Computed values

## monoclinic Ga2O3, point defect Be(Ga)
the study of a defect (r²SCAN, against HSE06's band edges, with one trapped carrier's self-interaction removed) results
defect formation energy at mid-gap under the most favorable growth conditions: 1.26 eV

## tetragonal La2SbTe in P4/mmm
r²SCAN+rVV10 results
cell volume per atom: 34 Å^3/atom